Simulation summary

Ga2NP (P1, #1) | r2SCAN meta-GGA | lattice constant a 3.525 Å | lattice constant b 6.069 Å | lattice constant c 6.113 Å
Sc6Sn2N (Fm-3m) | r2SCAN meta-GGA | lattice constant a 8.973 Å
TaGa2Al, (100)-oriented film, ~11 Å thick ({110} of the parent tetragonal lattice) | DFT (PBEsol) | lattice constant a 3.800 Å | lattice constant b 8.499 Å | mean distance to the nearest neighbour 2.680 Å | height between the outermost atoms 9.723 Å
HfRuPtSi2 (I-4m2) | r2SCAN meta-GGA | lattice constant a 3.945 Å | lattice constant c 9.878 Å | density 11.46 g/cm³ | mean distance to the nearest neighbour 2.464 Å | shortest distance between two atoms 2.273 Å
Hf2ZrS3Se3 (R3, #146) | r2SCAN+rVV10 | lattice constant a 6.415 Å | lattice constant c 18.13 Å
Ti4GeN3 (P63/mmc), Sn substituting for Ge, 25% Sn | r2SCAN meta-GGA | lattice constant a 3.017 Å | lattice constant c 22.88 Å | mean distance from the doped site to its 12 nearest neighbours 2.971 Å | change in volume per atom 1.604 %
Sr4IrO6 (R-3c) | r2SCAN meta-GGA | lattice constant a 9.752 Å | lattice constant c 11.85 Å; vs measured: a = 9.74, c = 11.9 Å (K4CdCl6 type, X-ray diffraction)
SnPtS2Te2 (P3m1, #156), Ga on the Sn site (Ga_Sn), with 11.1% gallium | r2SCAN+D3(BJ) | lattice constant a 3.819 Å | lattice constant c 11.90 Å | mean distance from the doped site to its 6 nearest neighbours 2.551 Å | change in volume per atom -0.910 %
Mg4Pt3 (R-3m, #166) | r2SCAN meta-GGA | lattice constant a 4.452 Å | lattice constant c 21.27 Å
Hf4RhPd3 (Pm, #6), Ni on the Pd site (Ni_Pd) (site 2 of 3), on 1 of 12 sublattice sites | r2SCAN meta-GGA | lattice constant a 5.371 Å | lattice constant b 4.381 Å | lattice constant c 6.167 Å | mean distance from the doped site to its 11 nearest neighbours 2.843 Å | change in volume per atom -0.759 %
MgTiRh4Zn2 (P4/mmm, #123) | r2SCAN meta-GGA | lattice constant a 4.269 Å | lattice constant c 6.082 Å
NbPd14Ag (P4/mmm, #123) | r2SCAN meta-GGA | lattice constant a 5.594 Å | lattice constant c 7.748 Å